Task: estimate the r2SCAN result for W at the Sn position (WSn) in rock salt tin monoselenide (1 in 16).
Answer: cell parameter a 5.987 Å, average distance from the dopant site to its 6 nearest neighbors 2.688 Å and relative variation of the volume per atom -1.734 %

Task: estimate the HSE06 result for MgIrP (P2<sub>1</sub>/c) (remark: doubtful: it includes the strain energy of another functional's geometry).
Answer: enthalpy of formation -0.76 eV per atom

Task: estimate the MACE-MPA-0 (machine-learned potential) result for a neutral Ge vacancy defect (VGe) in Zr<sub>4</sub>GaGeC<sub>2</sub> (P-6m2) (32-atom cell, from the pure elements).
Answer: defect formation enthalpy ΔH<sub>f</sub> 1.87 eV

Task: estimate the OFR2 result for chrome carbide (Cmcm).
Answer: average DOS within approximately ±0.2 eV of the Fermi level 0.725 states/eV per atom